1. Y,Mo:HfO₂, orthorhombic Pbcn, 12.5% Y + 6.25% Mo on cation sites, stress-free, Hf₂₆Y₄Mo₂O₆₄ SQS supercell, one configuration: r2SCAN+rVV10 (remark: not checked against measurements) energy referenced to the polar Pca21 structure 59.7 meV per formula unit